First-principles data

With r2SCAN, we obtain for AgIn4F12 (I4/mmm, tetragonal) a bare intraband plasma frequency ħω_p of 2.62 eV, a lowest plasmon energy of 1.81 eV, an interband transition threshold of 7.91 eV, an energy width of the transparent range above the plasmon of 6.10 eV, an opaque-surface solar absorptance α_sol of 61 % and a T_lum (film thickness 10 nm) of 98 %.